DFT results

We ran DFT-PBEsol on BaScAs in P4/nmm, tetragonal and found that its lowest optical phonon at the zone centre (negative if imaginary) is 53.97 cm⁻¹.

When Mg₄Au₃As in R3̄m, rhombohedral is calculated with DFT-PBEsol, the lowest optical phonon at the zone centre (negative if imaginary) is 45.54 cm⁻¹.

When Zr₄PdAg in P4/mmm, tetragonal is calculated with DFT-PBEsol, the lowest optical phonon at the zone centre (negative if imaginary) is 79.85 cm⁻¹.

We ran PET-OMat-S (machine-learned potential) on Sc4Au2CuGa in R-3m and found that its lowest optical phonon at the zone centre (negative if imaginary) is 49.68 cm⁻¹.

We ran DFT-PBEsol on CeTi₂O₆ in P3̄1m, trigonal and found that its lowest optical phonon at the zone centre (negative if imaginary) is 21.77 cm⁻¹.

We ran DFT-PBEsol on Ba₂SrIn in I4̄, tetragonal and found that its lowest optical phonon at the zone centre (negative if imaginary) is 16.57 cm⁻¹.

When LaPd₅Ag₂ in I4/mmm, tetragonal is calculated with DFT-PBEsol, the lowest optical phonon at the zone centre (negative if imaginary) is 83.16 cm⁻¹.

When CoNi3Cu2 in P-3m1 is calculated with DFT-PBEsol, the lowest optical phonon at the zone centre (negative if imaginary) is 114.8 cm⁻¹.